First-principles data

| Crystal | Space group | Case | Method | ΔE_sub [eV] |
|---|---|---|---|---|
| Al3InAs2Sb2 | P3m1 | Sn replacing As (next to 4 Al), 1 out of 8 | PET-OMat-S+D3(BJ) (machine-learned potential) | 1.40 |